| Formula | Space group | Theory | Result |
|---|---|---|---|
| C16H11F3N2O3 | No. 2 | r²SCAN+rVV10 shifted to the HSE06 gap | onset of direct absorption at 1 per μm 3.36 eV; computed onset above band gap 0.01 eV; onset of direct absorption at 10 per μm 3.36 eV; direct absorption at 589 nm 0.00 per μm; efficiency of an ideal solar cell 0.5 μm thick by direct absorption 1.9 % |
| ZrAg2Cs2S4 | No. 132 | r²SCAN+rVV10 | nearest neighbours (Zr–S) 2.42 Å; nearest neighbours (Ag–S) 2.59 Å; nearest neighbours (Cs–S) 3.66 Å |
| Au6LaSr2 | No. 191 | DFT-r2SCAN | mean Bader charge (Sr) 1.46 e; mean Bader charge (La) 1.70 e; mean Bader charge (Au) -0.77 e |
| Sn2Ga3In2 | No. 2 | DFT-r2SCAN | mean Bader charge (In) 0.22 e; mean Bader charge (Ga) -0.15 e; mean Bader charge (Sn) 0.01 e |